Simulation summary

Experiment gives Na2BeCl4 (phase not stated) a formation enthalpy of -1324.2 kJ/mol (298 K). Calculations on sodium tetrachloroberyllate (space group Pnma, orthorhombic) with r2SCAN meta-GGA yield an E_form of -1.93 eV per atom.
As measured, ThSi2 (P6/mmm) has a formation enthalpy of -174.1 kJ/mol, or -0.6015 eV/atom (hexagonal, 298 K). With r2SCAN meta-GGA, we obtain for beta-thorium disilicide an E_form of -0.63 eV per atom.
With r2SCAN meta-GGA, we obtain for Sr2O(CN2) (space group Ibam, orthorhombic) an E_form of -1.59 eV per atom.
With r2SCAN meta-GGA, we obtain for CaGe4O9 (space group C2) an E_form of -2.06 eV per atom.
With r2SCAN meta-GGA, we obtain for HfSi2O6 (space group C2/c, monoclinic) an E_form of -3.26 eV per atom.
Calculations on Zr3Cu4Ge4 (space group Immm, orthorhombic) with DFT (PBEsol) yield an E_form of -0.55 eV per atom.
With r2SCAN meta-GGA, we obtain for Na2CdCl4 (space group Pbam, orthorhombic) an E_form of -1.79 eV per atom.
Calculations on Co4Ga3Ge (space group Im-3m, cubic) with r2SCAN meta-GGA yield an E_form of -0.12 eV per atom.
As measured, NaPO3 (phase not stated) has a formation enthalpy of -288.6 kcal/mol (298 K). Calculations on Kurrol's salt (sodium metaphosphate) (space group P2_1/c, monoclinic) with r2SCAN meta-GGA yield an E_form of -2.40 eV per atom.
Calculations on Ba3LaAu4 (space group Im-3m, cubic) with r2SCAN meta-GGA yield an E_form of -0.75 eV per atom.
Calculations on layered perovskite distrontium ruthenate (space group I4/mmm, tetragonal) with r2SCAN meta-GGA yield an E_form of -2.35 eV per atom.
Calculations on MnNiRhSn (space group F-43m, cubic) with r2SCAN meta-GGA yield an E_form of -0.37 eV per atom.
In the lab, BP (F-43m) shows a formation enthalpy of -29 kcal/mol (cubic, 295 K, from violet phosphorus). With r2SCAN+rVV10, we obtain for zinc blende boron phosphide (space group F-43m, cubic) an E_form of -0.49 eV per atom.
Calculations on BaNiH4 (space group Cmcm, orthorhombic) with r2SCAN meta-GGA yield an E_form of -0.39 eV per atom.
With r2SCAN meta-GGA, we obtain for Hf3ZrN (space group Cm, monoclinic) an E_form of -0.81 eV per atom.
With r2SCAN+U, we obtain for CaMn3V4O12 (space group C2/m, monoclinic) an E_form of -2.48 eV per atom.
With r2SCAN+U, we obtain for Ti2V4O9 (space group P-3c1, trigonal) an E_form of -2.79 eV per atom.
With r2SCAN meta-GGA, we obtain for ZrTiAl (space group P6_3/mmc, hexagonal) an E_form of -0.36 eV per atom.
Calculations on Ba2NiH5 (space group P4/nmm) with r2SCAN meta-GGA yield an E_form of -0.53 eV per atom.
With r2SCAN meta-GGA, we obtain for Sr2Ru2O7 (space group Fd-3m, cubic) an E_form of -1.89 eV per atom.
Calculations on LiCaSb (space group Pnma, orthorhombic) with r2SCAN+rVV10 yield an E_form of -1.11 eV per atom.
With r2SCAN meta-GGA, we obtain for Ag2HgGeSe4 (space group I-42m, tetragonal) an E_form of -0.25 eV per atom.
With r2SCAN meta-GGA, we obtain for TiNiAs (space group Pnma) an E_form of -0.83 eV per atom.
With r2SCAN meta-GGA, we obtain for MnPt5 (space group Cmmm, orthorhombic) an E_form of -0.36 eV per atom.